Simulation summary

According to harmonic transition-state theory on optB88-vdW//rev-vdW-DF2, the reaction CH3N(CH2)CH2* → CH2N(CH2)CH2* + H* on Pt(111) (remark: the same calculation in rev-vdW-DF2 missed its lab check on barriers) has a 200 °C forward rate constant, log10(k/s⁻¹) of 7.0, a 300 °C forward rate constant, log10(k/s⁻¹) of 8.1, a 400 °C forward rate constant, log10(k/s⁻¹) of 8.9 and a log10 of the reverse rate constant in s⁻¹ at 300 °C, per site at unit coverages of 4.5.
According to harmonic transition-state theory on rev-vdW-DF2, the reaction Ru(cyclo[CH2CHCHCHCHCH])(PhEt)* → Ru(PhEt)* + cyclo[CH2CHCHCHCHCH]* on Ru(0001) (PhEt: ethylbenzene) (remark: this method missed its lab check on barriers; an adsorbate's ring lies on the surface, and has nearly left its metal; only an estimate, as no saddle converged) has a 200 °C forward rate constant, log10(k/s⁻¹) of 9.2, a 300 °C forward rate constant, log10(k/s⁻¹) of 10.0 and a 400 °C forward rate constant, log10(k/s⁻¹) of 10.6.
At the r2SCAN+rVV10 level, tetragonal (P42/nmc) HfO2 co-doped with 12.5 at.% Al and 6.25 at.% Mo (cation basis) (0 GPa, Hf26Al4Mo2O64 quasirandom supercell, single configuration) (remark: this method missed its lab check; the tetragonal cell is distorted, and is tetragonal only on average) shows an energy relative to the polar orthorhombic Pca2_1 phase of -37.9 meV per formula unit.
At the optB88-vdW//rev-vdW-DF2 level, SiCl2 on Co/Si-terminated CoSi(100) with 10.2 preadsorbed O atoms/nm² (cell cross-section 1.17 nm^2) (remark: the same calculation in rev-vdW-DF2 missed its lab check on clean surfaces; the surface itself rearranges; the layer rearranges into a lower form than its reference; may include a further rebuilding of the surface) shows an adsorption energy, with more negative values meaning stronger binding of -2.28 eV and a ΔE_ads relative to the clean surface (positive = weaker adsorption) of 0.01 eV.
At the r2SCAN with HSE06 band edges level, a Ge dopant on an In site in InAl3As4 (No. 215) (chemically ordered alloy) (remark: a further charge may be stable; this method missed its lab check) shows a most positive stable charge state of 1 e and a lowest stable charge state of 0.00 e.
According to DFT (PBEsol), the band of the skeletal bend at CH bonded to two C and Ru (mixed with the antisymmetric Ru-C stretch of CH bonded to two C and Ru; the higher in wavenumber of 2 such; one mode per cell) at the reacting site after the step Ru(chd)(CO)3 → Ru(chd)(CO)2* + CO (chd = 1,3-cyclohexadiene) on α-cristobalite SiO2(101) with 4.9 single silanols per nm² (1.6 nm² cell) (remark: such values missed their lab check in r2SCAN+rVV10; the product may have lower forms) has a harmonic vibrational frequency of 621 cm-1.
According to DFT-LDA, perovskite BaTiO3:Sr,Zr (4 Sr_Ba + 4 Zr_Ti per 8 f.u.) (one special quasirandom structure, stress-free, space group P1, pseudo-cubic axes ordered a ≤ b ≤ c) (remark: the same calculation in PBEsol on the r2SCAN+rVV10 structure missed its lab check) has an aa component of the electronic dielectric tensor of 5.36, a b-axis optical permittivity of 5.30 and a clamped-ion dielectric constant in the c direction of 5.34.
According to HSE06 on r2SCAN geometries, cubic SrTiO3 (Pm-3m) doped with Cl on 4.17% of the O sites (2.1×10²¹ cm⁻³) (neutral dopants on a regular lattice, r2SCAN cell of the dopant-free crystal, SOC off) (remark: this method missed its lab check; forms that distort the whole host were lower) has a rigid-band electron optical effective mass of the undoped host at equal carrier density of 0.729 m_e and a ħω_p (unscreened, undoped host in the RBA, equal electron density) of 1.99 eV.
According to PBEsol ΔSCF on r2SCAN geometries, Zr on La's site next to interstitial H in hexagonal La2O3 (P-3m1) (charge +2, on the O site with 4 La at 2.37 to 2.45 Å, atom: Zr with 5 O at 2.03 to 2.14 Å and 1 H at 2.51 Å, part of the defect) (remark: such values missed their lab check, which had only other elements) has a Zr 3d XPS chemical shift vs. Zr on the La site (q = +1) of -0.09 eV.
According to PBEsol on r2SCAN geometries, an Ag atom inserted into amorphous Ta2O5 (q = -1 e, Fermi level in mid-gap, arithmetic mean over the global-minimum sites of the cells) (remark: not checked against measurements; a learned potential made the glass; the glass settled further in some cells; charge or spin leaves the guest in some cells) has a solution energy referenced to bulk Ag of 3.38 eV and a solution energy relative to an isolated Ag atom of 0.29 eV.
According to r2SCAN+rVV10 on rev-vdW-DF2 geometries, an ordered monolayer of the carboxylic acid C7HF5O2 (R-COOH → RCOO* + ½ H2, R = pentafluorophenyl) on pristine Ag(111) (remark: not checked against measurements; a small difference, which magnifies errors) has a reaction energy ΔE_r per molecule inserted into the monolayer (from 2.78 to 3.47 molecules/nm², negative if downhill) of -1.5 eV and a reaction energy ΔE_r per molecule inserted into the monolayer (from 3.47 to 3.97 molecules/nm², negative if downhill) of -1.5 eV.
At the r2SCAN meta-GGA level, the recoil ejection of Cl from the surface of Cl/Mo(110) at a coverage of 4.8 atoms/nm² (PKA: Cl with 3 Cl–Mo bonds to the surface, depth from topmost atom: 0.01 Å, direction: outward normal, cell: 0.84 nm², temperature: 0 K) shows a mean d_Cl-Mo to the surface prior to the kick of 2.56 Å, a Bader effective charge of the struck chlorine atom before momentum transfer of -0.61 e and a mean partial charge from Bader analysis on the molybdenum attached to it before momentum transfer of 0.14 e.
At the HISS level, a complex of a N dopant on an O site and a vacancy on the O sublattice in m-hafnia (on O bonded to 4 Hf at 2.20 Å on average and O bonded to 4 Hf at 2.20 Å on average, magnetization 1 μB per cell at charge 0 and 0 μB per cell at charge -1, not the lowest-energy form at charge 0) (remark: such values missed their lab check) shows a Franck–Condon shift d_FC in charge state 0, from the geometry of charge state -1 of 1.03 eV, a Huang-Rhys parameter for charge state 0, from the relaxed geometry of charge state -1 of 30, an effective phonon energy ħΩ in charge state 0, along the 0/-1 configuration coordinate of 28 meV, a Franck–Condon shift d_FC in charge state -1, from the geometry of charge state 0 of 1.01 eV, a Huang-Rhys parameter for charge state -1, from the relaxed geometry of charge state 0 of 29 and an effective phonon energy ħΩ in charge state -1, along the 0/-1 configuration coordinate of 28 meV.
According to PBE0-D3(BJ)/SMD//B3LYP-D4, Si(OH)3–CH3 + H3O⁺(aq) (Si–C acid hydrolysis, low-k OSG cluster model) (1 further explicit water, etchant at 1 mol/L, dissociative path) (remark: this method missed its lab check; no saddle was found, so a constrained structure stands in for it; with so few waters the separated reactants lie too high, so the etchant seems too reactive) has a free energy of the third transition state (Si–O bond forming, hydrogen transfer) with respect to the isolated reactants at 25 °C of 154.0 kJ/mol.
According to r2SCAN meta-GGA, Ga at the coincidence-site interface formed by joining Mo(110) to Ru(0001) (A = 1.05 nm² per solute, coincidence lattice of 15:16 surface meshes, azimuthal rotation 24.7°, Ru strained by 3% and 0.9%) (remark: not checked against measurements; an idealized interface, with no sites tried inside the Ru) has a fracture-surface segregation energy of a solute in Mo, from a bulk substitutional site to the Mo fracture surface, negative if bound of -1.24 eV.
According to DFT (PBEsol), C-vacancy-assisted migration of C-site Bi in C (carbon) (No. 227) (path: the lowest for long-range travel, charge -1) (remark: depends on the cell's size) has a diffusion barrier of 10.04 eV.